DFT results

Within LAK, F replacing O in the TiN(111)/m-HfO₂(001)/TiN(111) MIM stack (2.2 Å from the terminating plane of the electrode at interface 1, local bonding 2 Hf + 1 Ti, density per area 6.3×10¹³ cm⁻²) (remark: one site in one model; not checked against measurements) is found to have an E_form (EF = electrode Fermi level, μ referenced to molecular F₂ and O₂) of 0.61 eV.